With DFT (r2SCAN), we obtain for Zr2TaBeB5 (space group P3m1) a line resistivity at 8 nm linewidth and 300 K (square cross-section, r2SCAN) of 34.7 μΩ cm.

With DFT (r2SCAN), we obtain for ScNbB4 (space group P6/mmm) a line resistivity at 8 nm linewidth and 300 K (square cross-section, r2SCAN) of 23.8 μΩ cm.

Calculations on Al4Be16ReRh3 (space group P-43m, #215) with DFT (r2SCAN) yield a line resistivity at 8 nm linewidth and 300 K (square cross-section, r2SCAN) of 60.6 μΩ cm.

With DFT (r2SCAN), we obtain for C2NiTh2 (space group I4/mmm, #139) a line resistivity at 8 nm linewidth and 300 K (square cross-section, r2SCAN) of 50.5 μΩ cm.

Calculations on Li2PtAs (space group F-43m) with DFT (r2SCAN) yield a line resistivity at 8 nm linewidth and 300 K (square cross-section, r2SCAN) of 60.7 μΩ cm.

Calculations on C6Li (space group P6/mmm, #191) with DFT (r2SCAN) yield a line resistivity at 8 nm linewidth and 300 K (square cross-section, r2SCAN) of 11.2 μΩ cm.

Calculations on GaSb2Sm (space group C222_1, #20) with DFT (r2SCAN) yield a line resistivity at 8 nm linewidth and 300 K (square cross-section, r2SCAN) of 59.7 μΩ cm.

With DFT (r2SCAN), we obtain for C6LaO (space group P-3m1, #164) a line resistivity at 8 nm linewidth and 300 K (square cross-section, r2SCAN) of 60.8 μΩ cm.

With DFT (r2SCAN), we obtain for As2Cu6Rb (space group I4/mmm, #139) a line resistivity at 8 nm linewidth and 300 K (square cross-section, r2SCAN) of 24.5 μΩ cm.

Calculations on Ti6Si2C (space group P-62m) with DFT (r2SCAN) yield a line resistivity at 8 nm linewidth and 300 K (square cross-section, r2SCAN) of 13.1 μΩ cm.

With DFT (r2SCAN), we obtain for V2Be3Si (space group P63/mmc) a line resistivity at 8 nm linewidth and 300 K (square cross-section, r2SCAN) of 23.3 μΩ cm.

With DFT (r2SCAN), we obtain for BiHf (space group P4/nmm, #129) a line resistivity at 8 nm linewidth and 300 K (square cross-section, r2SCAN) of 40.0 μΩ cm.

With DFT (r2SCAN), we obtain for rock-salt lutetium monosulfide (space group Fm-3m, #225) a line resistivity at 8 nm linewidth and 300 K (square cross-section, r2SCAN) of 33.4 μΩ cm.

With DFT (r2SCAN), we obtain for Ti2Nb2C3Cl2 (space group P-3m1) a line resistivity at 8 nm linewidth and 300 K (square cross-section, r2SCAN) of 67.7 μΩ cm.

Calculations on B5BeZr3 (space group P-62m, #189) with DFT (r2SCAN) yield a line resistivity at 8 nm linewidth and 300 K (square cross-section, r2SCAN) of 24.3 μΩ cm.

Calculations on ordered TbNi3Ga0.5Al4.5 (space group P6/mmm, #191) with DFT (r2SCAN) yield a line resistivity at 8 nm linewidth and 300 K (square cross-section, r2SCAN) of 13.6 μΩ cm.

With DFT (r2SCAN), we obtain for strontium disilicide (SrSi2) (space group P6_3/mmc, #194) a line resistivity at 8 nm linewidth and 300 K (square cross-section, r2SCAN) of 44.2 μΩ cm.

With DFT (r2SCAN), we obtain for BBeNZr2 (space group R3m, #160) a line resistivity at 8 nm linewidth and 300 K (square cross-section, r2SCAN) of 39.9 μΩ cm.

With DFT (r2SCAN), we obtain for DyAs (space group Fm-3m) a line resistivity at 8 nm linewidth and 300 K (square cross-section, r2SCAN) of 106.6 μΩ cm.

With DFT (r2SCAN), we obtain for LiZnGe (space group P-6m2) a line resistivity at 8 nm linewidth and 300 K (square cross-section, r2SCAN) of 34.6 μΩ cm.

With DFT (r2SCAN), we obtain for ScHf3Be4Ge4 (space group P-6m2) a line resistivity at 8 nm linewidth and 300 K (square cross-section, r2SCAN) of 36.2 μΩ cm.

With DFT (r2SCAN), we obtain for Cu2LiSb2Sr (space group P-3m1, #164) a line resistivity at 8 nm linewidth and 300 K (square cross-section, r2SCAN) of 42.5 μΩ cm.

With DFT (r2SCAN), we obtain for Dy2PbPt2 (space group P4/mbm, #127) a line resistivity at 8 nm linewidth and 300 K (square cross-section, r2SCAN) of 22.0 μΩ cm.

Calculations on YCoC2 (space group Amm2) with DFT (r2SCAN) yield a line resistivity at 8 nm linewidth and 300 K (square cross-section, r2SCAN) of 72.0 μΩ cm.

With DFT (r2SCAN), we obtain for nickel diphosphide (NiP2) (space group Pnnm, #58) a line resistivity at 8 nm linewidth and 300 K (square cross-section, r2SCAN) of 46.3 μΩ cm.

With DFT (r2SCAN), we obtain for Ag4Lu (space group I4/m, #87) a line resistivity at 8 nm linewidth and 300 K (square cross-section, r2SCAN) of 21.2 μΩ cm.

Calculations on B4DyMg (space group Cmmm, #65) with DFT (r2SCAN) yield a line resistivity at 8 nm linewidth and 300 K (square cross-section, r2SCAN) of 16.5 μΩ cm.

Calculations on BeHfSi (space group P6_3/mmc, #194) with DFT (r2SCAN) yield a line resistivity at 8 nm linewidth and 300 K (square cross-section, r2SCAN) of 56.7 μΩ cm.

With DFT (r2SCAN), we obtain for VCr2Si6 (space group I4/mmm) a line resistivity at 8 nm linewidth and 300 K (square cross-section, r2SCAN) of 38.6 μΩ cm.

With DFT (r2SCAN), we obtain for ordered PtHg0.5Cd0.5 (space group I4/mmm, #139) a line resistivity at 8 nm linewidth and 300 K (square cross-section, r2SCAN) of 13.7 μΩ cm.

Calculations on CN4Ti5 (space group I4/m, #87) with DFT (r2SCAN) yield a line resistivity at 8 nm linewidth and 300 K (square cross-section, r2SCAN) of 20.5 μΩ cm.

With DFT (r2SCAN), we obtain for B6BeSiZr4 (space group Pmm2, #25) a line resistivity at 8 nm linewidth and 300 K (square cross-section, r2SCAN) of 32.8 μΩ cm.